Computed values

formula  symmetry  theory  remark  energy of mixing ΔE_mix (reference states: Mg4PdPtCu6 and Cd4PdPtCu6, both in space group R-3m) [meV atom⁻¹]
Mg3CdPdPtCu6  R3m, No. 160  BEEF-vdW  doubtful: it includes the strain energy of another functional's geometry  0.036